Simulation summary

LaRb3Cl6 in R-3, Hf substituting for La, 1 of 4 replaced by SOGGA → net spin magnetisation per cell 1.003 Bohr magnetons, maximum local spin moment 0.625 Bohr magnetons
CrFCl2 in Immm, Br substituting for Cl, 1 of 16 replaced by r²SCAN → net spin magnetisation per cell 0.000 Bohr magnetons, maximum local spin moment 2.530 Bohr magnetons
Ta3S5 in P1, Cl substituting for S (site 10 of 10), with 10% chlorine by r²SCAN → net spin magnetisation per cell 1.023 Bohr magnetons, maximum local spin moment 0.585 Bohr magnetons
CsMnF4 in P4/n, Zn substituting for Mn, 1 in 4 by TM → net spin magnetisation per cell 11 Bohr magnetons, maximum local spin moment 3.536 Bohr magnetons
2H-tin(IV) sulfide, Ag substituting for Sn, 1 of 9 replaced by optB88-vdW+U → net spin magnetisation per cell 0.991 Bohr magnetons, maximum local spin moment 0.159 Bohr magnetons
Cd7MgO8 in P3m1, Au substituting for Cd (site 2 of 3), 1 of 21 replaced by r2SCAN+D4 → net spin magnetisation per cell 1 Bohr magnetons, maximum local spin moment 0.330 Bohr magnetons
ilmenite-type MnCoO3, neutral missing Mn atom, calculated in a cell of 40 atoms by r2SCAN+rVV10 → net spin magnetisation per cell 7 Bohr magnetons, maximum local spin moment 2.792 Bohr magnetons
HfZr4Co5 in P4/mmm, Ti substituting for Zr (site 1 of 2), 1 in 16 by GGA-PBEsol (remark: doubtful) → net spin magnetisation per cell 11.83 Bohr magnetons, maximum local spin moment 0.779 Bohr magnetons
distrontium divanadate (Sr2V2O7) in P-1, neutral missing O atom (site 1 of 7), calculated in a cell of 44 atoms by GGA-PBEsol → net spin magnetisation per cell 2 Bohr magnetons, maximum local spin moment 0.509 Bohr magnetons
Al5As4Sb in Cm, neutral missing As atom (site 4 of 4), calculated in a cell of 50 atoms by r2SCAN+D4 → net spin magnetisation per cell 1 Bohr magnetons, maximum local spin moment 0.132 Bohr magnetons
scheelite-type yttrium vanadate in I41/a, H substituting for O, with 12.5% hydrogen by optB88-vdW → net spin magnetisation per cell 1 Bohr magnetons, maximum local spin moment 0.869 Bohr magnetons
CuAlCl4 in I-4, Ge substituting for Al, 1 in 5 by GGA-PBEsol → net spin magnetisation per cell 1 Bohr magnetons, maximum local spin moment 0.147 Bohr magnetons
Sc3In2Ga2N7 in R3m, Si substituting for N (site 3 of 7), 14.3% Si by MS0 (remark: doubtful) → net spin magnetisation per cell 0.129 Bohr magnetons, maximum local spin moment 0.019 Bohr magnetons
Al7GaN8 in Fmm2, neutral missing Al atom (site 3 of 4), calculated in a cell of 48 atoms by LDA (remark: doubtful: the moment doesn't fit the electron count, so bands are partly filled on this k-mesh) → net spin magnetisation per cell 0.594 Bohr magnetons, maximum local spin moment 0.073 Bohr magnetons
Cu2BeCl4 in I-42m, neutral Cu self-interstitial, calculated in a cell of 35 atoms by BEEF-vdW → net spin magnetisation per cell 0.999 Bohr magnetons, maximum local spin moment 0.153 Bohr magnetons
NiIrRa2O6 in Fm-3m, Au substituting for Ni, 1 of 4 replaced by r2SCAN+rVV10 (remark: doubtful: the moment doesn't fit the electron count, so bands are partly filled on this k-mesh) → net spin magnetisation per cell 18.28 Bohr magnetons, maximum local spin moment 1.749 Bohr magnetons